Pb4GeTeS4 (space group R3m) by HSE06 with spin-orbit coupling → difference between the direct and fundamental band gaps (HSE06+SOC) 0.00 eV